Calculated properties

At the hybrid DFT (HSE06) level, Hf2VPt (P4/mmm, No. 123) shows a calculated band gap of 0.00 eV.
According to r²SCAN-L, epsilon-TiO has a calculated band gap of 0.00 eV.
At the DFT (PBEsol) level, Cd6S5Se (P3m1) (remark: without LO-TO splitting) shows a top optical phonon of 293 cm⁻¹.
According to SevenNet-0 (machine-learned potential), CsSrCO3F (P-6m2, No. 187) has an elastic constant C44 of 15.65 GPa, a Poisson's ratio (Hill average) of 0.296, a longitudinal speed of sound in a polycrystal of 4.187 km/s, a transverse speed of sound in a polycrystal of 2.253 km/s and an elastic Debye temperature of 284.5 K.
According to TASK, Si2N2O (Cc) has a calculated band gap of 7.10 eV.
At the r²SCAN+rVV10 level, Ti2SbS (R3m, No. 160) shows a volume of 17.7 Å³ per atom.
According to GLLB-SC, BaSrGa4S4Se4 (C222, No. 21) (pressure: 4 GPa) has a calculated smallest direct gap of 3.730 eV.
According to DFT (r2SCAN), Na2NiO2 (R-3m) has a density of states within about 0.2 eV of the Fermi level of 0.429 states/eV per atom, a spin polarisation near the Fermi level of 76.71 % and a largest spin moment on one atom of 1.352 μB.
According to DFT (PBEsol), Hf2V3Pt (R-3m, No. 166) has a density of states within about 0.2 eV of the Fermi level of 0.814 states/eV per atom, a shear modulus (Hill average) of 82.00 GPa, a Young's modulus (Hill average) of 215.3 GPa, an elastic constant C11 of 282.0 GPa, an elastic constant C12 of 134.9 GPa and an elastic constant C13 of 141.4 GPa.
At the DFT (r2SCAN) level, Bi2ScAlO6 (R3, No. 146) (+0.75% equibiaxial strain in (0001)) shows a lattice constant a of 5.604 Å, a lattice constant c of 13.87 Å, a density of 7.734 g/cm³, a mean distance to the nearest neighbour of 2.013 Å, a shortest distance from Al to its first shell of neighbours of 1.898 Å and a longest distance from Al to its first shell of neighbours of 1.985 Å.
According to EAM (force field), Co4CuAgAl2 (Cmmm, No. 65) (+3% equibiaxial strain in (001)) (remark: without LO-TO splitting) has a top optical phonon of 332 cm⁻¹.
According to PET-OMat-S (machine-learned potential), CdSn4Te5 (I4/mmm, No. 139) has an elastic constant C44 of 12.08 GPa, a Poisson's ratio (Hill average) of 0.282, a longitudinal speed of sound in a polycrystal of 3.260 km/s, a transverse speed of sound in a polycrystal of 1.795 km/s and an elastic Debye temperature of 187.4 K.